Calculated properties

At the one-shot HSE06 on r2SCAN+rVV10 orbitals and geometries level, a free-standing (011) film of 4 cation layers cut from monoclinic (P21/c) Hf0.5Zr0.5O2 (Hf and Zr in alternate planes, bare) (remark: not checked against measurements; the k-mesh can miss a band edge) shows an average bulk-based EA of the two surfaces of 1.63 eV.
At the r2SCAN meta-GGA level, self-trapped holes (a peroxide at charge +2) in amorphous In-Zn oxide (In:Zn = 1:3) (on atoms within a few Å of an O site at the top of the valence band, originally bonded to Zn at 1.96 Å, Zn at 2.03 Å, In at 2.17 Å, In at 2.18 Å) (remark: a learned potential made the glass; not checked against measurements, and a related check on crystals missed; a single hole may be bound too weakly; one site in one model; a lower form of another sort isn't counted; the holes would rather be in the valence band) shows a donor ionization energy (+/0) of 1.26 eV and a transition level ε(+/0) measured from the VBM of -0.32 eV.
At the r2SCAN-D4//PBE0-D3(BJ) level, the gas-phase reaction TiCl3(NHEt) → TiCl3(NH2) + C2H4 (remark: not checked against measurements) shows a reaction enthalpy ΔH_r at T = 298 K of 88.9 kJ mol⁻¹.
According to r2SCAN meta-GGA, tantalum at the Σ7 (0001) twist grain boundary in hexagonal close-packed ruthenium (substituting for Ru 1.1 Å from the boundary plane, one solute atom per 1.33 nm²) (remark: this method missed its lab check) has an energy of the segregated solute minus that of the solute on a substitutional site in bulk Ru of -0.32 eV.
At the r2SCAN meta-GGA level, a Zn atom (bonded to 5 O; to 4 O without the defect; 3.64 Å from the defect) at interstitial H (charge -1; as H on metal; nearest metals In at 1.7 Å, In at 2.1 Å, Zn at 2.9 Å, Ga at 3.0 Å and In at 3.1 Å) in amorphous oxide with a metal composition of In:Ga:Zn = 4:2:3 (remark: not checked against measurements; a learned potential made the glass; usually not the lowest form at this charge; without the cell's charged background, about 0.2 eV higher per unit of positive charge; with the core hole its sign may differ) shows an initial-state Zn 1s core-level binding energy shift relative to the Zn average in the defect-free film of -0.09 eV and a Zn 1s binding energy shift in the initial-state approximation, relative to the same atom without the defect of -0.41 eV.
At the r2SCAN with half a core hole level, an O atom (of a hydroxyl; neighbours In at 2.22 Å (which has 5 O), In at 2.25 Å (6 O), In at 2.30 Å (5 O); H at 0.969 Å; 0.97 Å from the defect) at interstitial H (charge +1; as a hydroxyl; nearest metals In at 2.6 Å, In at 2.7 Å, In at 2.7 Å, Zn at 2.7 Å and Zn at 3.6 Å) in InGaZnO4 in a low-density amorphous state at 5.24 g/cm³ (1 eV broadening, energy scale calibrated to ZnO's measured peak) (remark: such values missed their lab check; a learned potential made the glass) shows a rising-edge energy at 0.25 Mb in the O K-edge absorption spectrum of 533.60 eV, a center of gravity of the O K-edge absorption from 528 to 548 eV of 539.92 eV, an O K-edge XANES peak energy (peak 1 of 3) of 536.8 eV, an O K-edge NEXAFS peak energy (2nd peak out of 3) of 539.9 eV and a position of the 3rd of 3 oxygen K-edge X-ray absorption peaks of 545.2 eV.
According to r2SCAN+rVV10, the band of the bend of OH bonded to two Al and Hf (the lower in wavenumber of 2 such; 2 modes per cell) at the reacting site after the step O-H* + HfCl4 → O-HfCl3* + HCl on hydroxylated α-Al2O3(0001), with 15.3 bridging OH per nm² (1.4 nm² cell) (remark: not checked against measurements; the product may have lower forms) has an IR intensity per cell from the dynamic dipole normal to the surface of 11 km/mol.
According to RPBE on rescaled r2SCAN geometries, oxygen in an interstitial position (O_i) in TiN (titanium nitride) [Fm-3m] (under 1 bar each of H2O and H2, if no compound forms) (remark: not checked against measurements) has a log10 of the equilibrium concentration of dissolved O in atoms per host atom at 100 °C of -64.2, a log10 of the equilibrium concentration of dissolved O in atoms per host atom at 400 °C of -36.7 and a log10 of the equilibrium concentration of dissolved O in atoms per host atom at 800 °C of -23.9.
According to r2SCAN+rVV10, the reaction Si-O + H2O → Si-OH + H-O of one molecule with one Si-O bond in amorphous organosilicate dielectric (SiCOH) averaging 0.67 methyl groups per silicon atom (simulated as Si27C18O45H54) (at one 1.62 Å bond picked as typical, with the attacked Si bonded to 3 O and 1 C, and the leaving O to 2 Si at an angle of 150° to the bond) (remark: this method missed its lab check on reaction energies; the glass is a bond-switching model) has a ΔE_rxn (vs. free molecule + empty glass, negative = favourable) of 0.07 eV.
At the CCSD(T)//ωB97X-D3(BJ) level, gas-phase MnH(CO) fragmenting into Mn(CO) and atomic hydrogen (remark: not checked against measurements; spin-contaminated; a ligand is only loosely held, with no true bond) shows a bond dissociation energy at 0 K of 2.04 eV.
According to harmonic transition-state theory on rev-vdW-DF2, the reaction PtCl2(CO)2* + Si* → PtCl(CO)2* + SiCl* on Si-terminated PtSi(011) (axes b < a < c) (remark: this method missed its lab check on barriers; a bond is so stretched that an adsorbate may be little more than its pieces; the saddle has no imaginary mode on a rigid slab) has a lg(k_rev/s⁻¹) at 300 °C, site-normalised, unit coverages of 2.3.
At the rev-vdW-DF2//r2SCAN+rVV10 level, AlMe2(OiPr) adsorbed on bare rutile SnO2(110) (coverage 0.78 per nm², reacted: split into AlC4H10O (on O and Sn) and CH3 (on O), 1 Al-C bond opened) (remark: not checked against measurements; electrons probably enter the slab's conduction band, so it's sensitive to the cell and method; depends on the slab's thickness; counts from the monomer, though the vapour can be largely dimers; other products may be lower) shows a ΔE_ads, reactive, from the gas phase (exothermic < 0) of -4.47 eV.
At the r2SCAN meta-GGA level, the 13 non-hydroxyl O atoms (those within 4 Å of the defect) at interstitial H (charge +1; as a hydroxyl; nearest metals Ga at 2.3 Å, Ga at 2.3 Å, Zn at 2.4 Å, Zn at 2.5 Å and In at 2.6 Å) in amorphous oxide with a metal composition of In:Ga:Zn = 2:2:1 (remark: not checked against measurements; a learned potential made the glass; includes a lasting rearrangement of the glass; without the cell's charged background, about 0.2 eV higher per unit of positive charge) shows a mean O 1s ΔBE (initial state, same atoms, defective minus defect-free) of 0.07 eV.
At the transition-state theory on HSE06-D3(BJ)//r2SCAN+rVV10 level, the reaction O-H* + MoCl5 → O-MoCl4* + HCl at a full inhibitor layer of pivalic acid (bound by tBuCOOH + OH* → C5H9O2* + H2O; 2.8 per nm²) on a-SiO2 (4.1 OH/nm²) (1.45 nm² cell, gas at 10 Pa) (remark: not checked against measurements; one patch of a glass that a learned potential made; the slab has a lower form; with estimated vibrations) shows a log10(r_net / s⁻¹) per site at 250 °C, competing reactions neglected of -10.4, a log10(r_net / s⁻¹) per site at 400 °C, competing reactions neglected of -8.2 and a log10(r_net / s⁻¹) per site at 550 °C, competing reactions neglected of -6.8.
At the HSE06 on r2SCAN+rVV10 geometries level, a substrate-free HfO2 film 2 cation layers thick, cut parallel to the (111) plane of the non-polar Pbcn crystal (indexed on a 4.9 × 5.7 × 5.2 Å cell, bare) (remark: not checked against measurements) shows a surface formation energy (mean of both faces) of 1.33 J/m2, an energy difference E − E_m (m: bulk monoclinic P21/c phase) of 1063.3 meV per cation, a bulk energy of the parent phase with respect to monoclinic P21/c bulk of 65.5 meV per cation and an absolute vacuum-level difference between the two surfaces of 0.00 eV.
At the rev-vdW-DF2 level, Ru in place of one Ti atom 4.0 Å below the Al-terminated Al3Ti(110) surface shows a height of the ruthenium atom over the uppermost atoms of the pristine surface of -4.07 angstrom, a Δr(Ru) relative to the lattice site of 0.04 angstrom, a distance from the ruthenium atom to its nearest aluminum neighbor of 2.63 angstrom, a Ru Bader charge of -2.17 e and a greatest distance moved by a host atom of 0.10 angstrom.